Task: estimate the transition-state theory on r2SCAN+rVV10 result for the reaction Si-O + H2 → Si-H + H-O of one molecule with one Si-O bond in amorphous SiO2 (at one 1.63 Å bond picked as typical, with the attacked Si bonded to 4 O, and the leaving O to 2 Si at an angle of 128° to the bond) (remark: not checked against measurements; a learned potential made the glass; no tunnelling or back reaction).
Answer: log10 of the prefactor in s⁻¹ (including the zero-point term, 900 °C) 8.9

Q: What does PBEsol (partly with r2SCAN force constants) + T-matrix and Boltzmann transport give for the Zn interstitial (Zn_i) in B3 aluminium arsenide (charge +2, no free-carrier scattering, 1e20 defects/cm³) (remark: the same calculation in r2SCAN missed its lab check on dopants that give free carriers; the defect's scattering is probably a little low)?
A: The lattice thermal conductivity at 200 K is 45.7 W/(m K), the lattice thermal conductivity at 400 K is 25.9 W/(m K) and the lattice thermal conductivity at 600 K is 18.2 W/(m K).